the surface reaction between MoO2Cl2* and SiH3* giving MoO2Cl* and SiH3Cl* on molybdenum (110) was studied in optB88-vdW//rev-vdW-DF2 (remark: this method puts whole depositions too far uphill), where its reaction energy (each species adsorbed separately) equals 0.60 eV.